compound  symmetry  method  result
TaCoNiPt  Pmmm  DFT-r2SCAN  Ta-5d N(EF) per eV per Ta atom 0.26; Co-3d N(EF) per eV per Co atom 0.17; Ni-3d N(EF) per eV per Ni atom 0.11; Pt-5d N(EF) per eV per Pt atom 0.073
Rh2PtZn  I-4m2  DFT-r2SCAN  optical absorption per unit volume of a small spherical particle in water between 400 and 700 nm 9.4 μm²/μm³; optical absorption per unit volume of a small spherical particle in water between 700 and 1350 nm 2.8 μm²/μm³
La2Ga5Al  Amm2  DFT-r2SCAN  optical absorption per unit volume of a small spherical particle in water between 400 and 700 nm 14 μm²/μm³; optical absorption per unit volume of a small spherical particle in water between 700 and 1350 nm 3.1 μm²/μm³
Ca5Ga9  Cmcm  DFT-r2SCAN  average volume of calcium atoms by Bader partitioning 14.8 Å³; average volume of gallium atoms by Bader partitioning 25.4 Å³